* orthorhombic Ho$_{2}$Te$_{3}$ (holmium(III) telluride) (Fddd, no. 70): the study of doping limits (r2SCAN+rVV10, against HSE06's band edges) n-type doping limit below the CBM -0.92 eV, E$_{F}$ − E$_{V}$ at the p-type doping limit 0.05 eV